Computed values

EtNH2 adsorbed on bare C54-TiSi2(001) (intact molecule, surface coverage 0.64 nm^-2) was studied in r2SCAN+rVV10 (remark: the thin slab distorts; the surface is metastable, as it has a lower form), where its total Bader charge summed over the adsorbate atoms, net of nuclear charge equals 0.03 e and its ΔΦ$_{ads}$ equals -0.58 eV. Within rev-vdW-DF2, BF$_2$(ads) on B-precovered Mo(321) with an B areal density of 23.4 × 10^14 cm⁻² (A = 1.11 nm²) (remark: the layer has a lower arrangement that the search missed) is found to have a q$_{Bader}$(ads) of -0.01 e, a work-function difference between the surface with and without the adsorbate of 0.30 eV and a highest harmonic vibrational frequency of the adsorbate of 1299 cm^-1. C2 adsorbed on Ru(0001) precovered with 13.8 O per nm² (1.02 nm² cell) was studied in rev-vdW-DF2, where its q$_{Bader}$(ads) equals -0.49 e, its work-function difference between the surface with and without the adsorbate equals 0.10 eV and its highest harmonic vibrational frequency of the adsorbate equals 1448 cm^-1. Within r2SCAN+rVV10, AlMe3 adsorbed on α-cristobalite SiO2(101) with 4.9 F per nm² (intact molecule, surface coverage 0.61 nm^-2) is found to have a total Bader charge summed over the adsorbate atoms, net of nuclear charge of 0.04 e and a shift in the local vacuum level above the surface upon adsorption of 0.16 eV. Within rev-vdW-DF2, CNC(CH3)NC adsorbed on Rh(111) precovered with 9.9 O per nm² (1.01 nm² cell) (remark: the layer rearranges into a higher form than its reference, and a lower one may exist; the search may have missed a lower arrangement of the layer) is found to have a q$_{Bader}$(ads) of -0.34 e, a work-function difference between the surface with and without the adsorbate of -0.95 eV and a highest harmonic vibrational frequency of the adsorbate of 3070 cm^-1. silicon adatom on the (211) surface of iridium was studied in rev-vdW-DF2, where its q$_{Bader}$(ads) equals 0.81 e, its work function change upon adsorption at one adsorbate per 1.09 nm² equals -0.05 eV and its highest harmonic vibrational frequency of the adsorbate equals 293 cm^-1. Within r2SCAN+rVV10, benzene adsorbed on bare CoSi2(111), ending in a Si-Co-Si trilayer (coverage 0.91 per nm², intact) is found to have a total Bader charge summed over the adsorbate atoms, net of nuclear charge of -1.96 e and a ΔΦ$_{ads}$ of -1.32 eV. Within r2SCAN+rVV10, AlCl3 adsorbed on fluorinated monoclinic HfO2(001), with 7.6 bridging F per nm² (coverage 0.95 per nm², intact) (remark: one of several forms of this termination; the surface is metastable, as it has a lower form) is found to have a total Bader charge summed over the adsorbate atoms, net of nuclear charge of 0.13 e and a shift in the local vacuum level above the surface upon adsorption of 0.57 eV. Within r2SCAN+rVV10, butanal adsorbed on amorphous Si3N4 with 4.3 NH2 and 4.3 NH per nm² (intact molecule, surface coverage 0.86 nm^-2) (remark: one small patch, and a learned potential made the glass; the surface is metastable, as it has a lower form; at best metastable, as a reacted form is lower in r2SCAN+rVV10) is found to have a total Bader charge summed over the adsorbate atoms, net of nuclear charge of -0.48 e and a shift in the local vacuum level above the surface upon adsorption of -0.06 eV. TiF$_4$ adsorbed at the bare (100) facet of TiN (intact molecule, surface coverage 0.86 nm^-2) was studied in r2SCAN+rVV10, where its total Bader charge summed over the adsorbate atoms, net of nuclear charge equals -0.92 e and its ΔΦ$_{ads}$ equals 0.66 eV.